Y<sub>2</sub>ZrIr<sub>4</sub>Ge<sub>3</sub> (P-4m2) / r2SCAN meta-GGA / volume 18 Å³/atom
TiMnSi<sub>2</sub> (Pbam) / r2SCAN meta-GGA / volume 13 Å³/atom